Calculated properties

When rutile GeO2 (P42/mnm) with W on 6.25% of the Ge sites (2.2×10²¹ cm⁻³) (periodic array of neutral dopants, at the undoped r2SCAN lattice, site symmetry mmm, no spin-orbit coupling) is calculated with r2SCAN (remark: not checked against measurements; another form is close in energy, and other methods may prefer it; dopant states pin the Fermi level, so the carrier count is an estimate), the mean energy of the lowest minority-spin W d level in the conduction band (above the valence band edge) is 3.99 eV, the bottom of the lowest minority-spin W d level in the conduction band (above the valence band edge) is 3.82 eV, the top of the lowest minority-spin W d level in the conduction band (above the valence band edge) is 4.08 eV, the filling of the lowest minority-spin W d level in the conduction band is 0.0 % and the share on W of the lowest minority-spin W d level in the conduction band is 67 %.